| compound | space group | system | functional | remark | result | measured |
|---|---|---|---|---|---|---|
| rhombohedral GaInS3 | R3c | - | PET-OMat-S (machine-learned potential) | - | volume per atom 21 Å³ per atom | - |
| WS2 | - | S-site P in a sheet, 1 in every 24 substituted | PBEsol | doubtful | work function φ 5.7 eV | - |
| monoclinic Cd3Zn2MgO6 | C2 | - | PBEsol | - | excess enthalpy over a mechanical mixture of C2 MgZn5O6 and C2 MgCd5O6 16.67 meV atom⁻¹ | - |
| triclinic Al2Na2K4As3P | P1 | neutral As antisite on the Al site, 24-atom simulation cell | r²SCAN | - | calculated largest energy gap near the Fermi level 1.030 eV; calculated gap between the highest occupied and lowest unoccupied levels 1.030 eV | - |
| cubic LiPd3(1 1 1) | Pm-3m | 9.0-Å-thick slab | PBE | - | work function φ 4.7 eV | - |
| trigonal ordered Ge0.25Si0.75 | P3m1 | - | PBE | - | calculated largest energy gap near the Fermi level 0.530 eV; calculated gap between the highest occupied and lowest unoccupied levels 0.530 eV | - |
| hexagonal ordered In0.5Al0.5Te | P-6m2 | - | PET-OMat-S+D3(BJ) (machine-learned potential) | - | C44 10.51 GPa; ω_max(Γ) of the simulation cell 422.4 cm⁻¹; Poisson's ratio νH in the Hill approximation 0.264 | - |
| monoclinic Ga3Al3As4Sb2 | Cm | - | WC | - | average electron effective mass 0.06 m0 | - |
| orthorhombic SnHfS4(1 1 0) | Imma | 7.7-Å-thick slab | PBE0@PBE | - | calculated energy gap 2.5 eV | - |
| monoclinic Al5Co | P2/m | neutral vacant Al site (next to 10 Al and 2 Co), 36-atom simulation cell | PBEsol | - | average outward displacement of the defect's nearest neighbors -0.140 angstrom; maximum displacement of a host atom from its unrelaxed position 1.992 angstrom | - |
| α-TiBr3 | - | - | r²SCAN | doubtful: it includes the strain energy of another functional's geometry | formation energy per atom -1.6 eV/atom | formation enthalpy = -551.9 kJ/mol, or -1.43 eV/atom (trigonal, 298 K) |
| monoclinic ordered Ga1.5Al0.5O3 | Cm | neutral vacant O site (site 5 of 6), 30-atom supercell, referenced to the pure elements | PBEsol | - | formation enthalpy 5.0 eV | - |